| Crystal | Case | Functional | Remark | Segregation energy from substitutional solution in bulk ruthenium (negative when the solute is bound) [eV] |
|---|---|---|---|---|
| Cu at the Σ7 (21-30)[0001] symmetric tilt grain boundary in hcp Ru | substituting for Ru 2.7 Å from the boundary plane, one solute atom per 0.61 nm² | DFT-r2SCAN | this method missed its lab check | -0.34 |